* low quartz (SiO2), O_i-Sn_Si complex, charge +2, spin 1, about C1 symmetry: DD-PBE0 on HSE06 geometries net spin on all the O atoms 1.98 electrons, net spin on all the Si atoms 0.02 electrons, net spin on all the Sn atoms 0.00 electrons